non-crystalline In-Zn oxide of metal composition In:Zn = 2:1, In atom (with a share of the trapped electrons; neighbours O at 2.05, 2.17, 2.19 and 2.40 Å; nearest metal In at 2.94 Å; 1.55 Å from the defect) at an O vacancy (charge 0; the missing O was bonded to 2 In and 1 Zn; nearest metals In at 1.5 Å, In at 1.9 Å, Zn at 2.1 Å, Zn at 3.6 Å and In at 3.6 Å); r2SCAN (remark: such values missed their lab check, which had only other elements; a learned potential made the glass; includes a lasting rearrangement of the glass); C_Q(¹¹⁵In) -225 MHz; EFG asymmetry parameter η 0.20
non-crystalline In-Ga oxide of metal composition In:Ga = 2:1, In atom (bonded to 6 O; to 7 O without the defect; 3.91 Å from the defect) at an O vacancy (charge +2; the missing O was bonded to 2 In and 1 Ga; nearest metals In at 2.0 Å, In at 2.1 Å, Ga at 2.4 Å, In at 2.9 Å and Ga at 3.4 Å); r2SCAN (remark: such values missed their lab check, which had only other elements; a learned potential made the glass; includes a lasting rearrangement of the glass); C_Q(¹¹⁵In) 88 MHz; EFG asymmetry parameter η 0.70
non-crystalline In-Zn oxide of metal composition In:Zn = 5:1, In atom (bonded to 5 O; 3.83 Å from the defect) at an O vacancy holding one H (charge +1; as H on metal; the missing O was bonded to 4 In; nearest metals In at 2.0 Å, In at 2.3 Å, In at 2.5 Å, In at 2.9 Å and Zn at 3.4 Å); r2SCAN (remark: such values missed their lab check, which had only other elements; a learned potential made the glass); C_Q(¹¹⁵In) -277 MHz; EFG asymmetry parameter η 0.64
a-InGaZnO (In:Ga:Zn = 10:1:1), In atom (bonded to 5 O; to 4 O without the defect; 3.14 Å from the defect) at an O vacancy with one H 2.3 Å away (charge -1; as H on metal; the missing O was bonded to 3 In; the metals nearest to the vacant site are In at 1.5 Å, In at 1.9 Å, In at 2.3 Å, In at 3.1 Å and In at 3.5 Å); r2SCAN (remark: such values missed their lab check, which had only other elements; a learned potential made the glass; it may ionize in a larger cell; metals trap two of the electrons, and in HSE06 such forms are almost never as stable as charge +1); C_Q(¹¹⁵In) 258 MHz; EFG asymmetry parameter η 0.64
a-InGaZnO (In:Ga:Zn = 3:2:1), In atom (bonded to 6 O; 3.48 Å from the defect) at interstitial H (charge -1; as a hydroxyl; nearest metals Ga at 2.6 Å, Ga at 2.6 Å, In at 2.6 Å, Ga at 2.6 Å and In at 2.7 Å); LAK on r²SCAN geometries (remark: such values missed their lab check, which had only other elements; a learned potential made the glass; it may ionize in a larger cell; metals trap two of the electrons, and in HSE06 such forms are almost never as stable as charge +1); C_Q(¹¹⁵In) 150 MHz
amorphous In-Ga-Zn oxide (In:Ga:Zn = 3:1:1), In atom (bonded to 6 O; 3.61 Å from the defect) at an O vacancy (charge +2; the missing O was bonded to 4 In; nearest metals In at 2.2 Å, In at 2.6 Å, In at 2.7 Å, In at 3.1 Å and In at 3.6 Å); HSE06 on r²SCAN geometries (remark: such values missed their lab check, which had only other elements; a learned potential made the glass); C_Q(¹¹⁵In) 156 MHz
amorphous In-Ga oxide (In:Ga = 1:2), In atom (bonded to 5 O at 2.06 to 2.34 Å), defect-free, quenched sample 5; LAK on r²SCAN geometries (remark: such values missed their lab check, which had only other elements; a learned potential made the glass); C_Q(¹¹⁵In) -158 MHz
non-crystalline In-Ga oxide of metal composition In:Ga = 3:1, In atom (bonded to 6 O; 2.93 Å from the defect) at interstitial H (charge +1; as a hydroxyl; nearest metals In at 2.4 Å, In at 2.4 Å, In at 2.8 Å, In at 2.9 Å and In at 2.9 Å); HSE06 on r²SCAN geometries (remark: such values missed their lab check, which had only other elements; a learned potential made the glass); C_Q(¹¹⁵In) 156 MHz